{"formula": "α-cristobalite SiO2(101) with 4.9 F per nm²", "case": "ligand transfer F* + Ga(CH3)3 → CH3* + GaF(CH3)2, which hands CH3 to a top Si atom (originally bonded to 3 O and 1 F), 1.63 nm² cell", "xc": "RPBE//r2SCAN+rVV10", "remark": "r2SCAN+rVV10 missed its lab check on barriers", "energy barrier from the adsorbed state [eV]": 1.22, "E_TS − E_separated reactants [eV]": 1.48, "E_a,rev (from the adsorbed products) [eV]": 0.97, "overall activation energy with desorption included, taken as the largest climb from any state to a later one [eV]": 1.48}